First-principles data

α-cristobalite SiO2(101) with 4.9 single silanols per nm², gain peak (mostly the O-H stretch of hydrogen-bonded OH bonded to Si) in the infrared difference spectrum (after less before, reacting groups only, field normal to the surface, 20 cm-1 line width) of the step Zr-O-H* + HfCl4 → Zr-O-HfCl3* + HCl (earlier: ZrCl4 binds at O-H and loses Cl as HCl, then H2O replaces the grafted group's Cl with OH, releasing HCl (three times)), 1.6 nm² cell by r²SCAN+rVV10 (remark: such values missed their lab check in r2SCAN+rVV10; the product may have lower forms) -> harmonic frequency 3546 1/cm
(0001) face of beta-Si$_3$N$_4$ carrying 6.0 NH$_2$ sites and 6.0 NH sites per nm², band of the rock of CH3 bonded to C (mixed with the Mo-N stretch of N bonded to C and Mo; the highest in wavenumber of 4 such; one mode per cell) at the reacting site after the step N-H* + Mo(NtBu)2(NMe2)2 → N-Mo(NtBu)2(NMe2)* + HNMe2, lateral cell size 1.5 nm² by GGA-PBEsol (remark: such values missed their lab check in r2SCAN+rVV10; the product may have lower forms) -> harmonic frequency 1132 1/cm
o-hafnium dioxide (Pca2$_1$, no. 29), carbon–lanthanum defect pair (C$_\text{O}$–La$_\text{Hf}$), charge -1, at a 4-fold site of O, C1 symmetry, local vibrational mode: the only one, an asymmetric Hf-C-Hf stretch by PBEsol at r²SCAN's lattice (remark: its lab check passed, but had no case like this) -> harmonic vibrational frequency 859 1/cm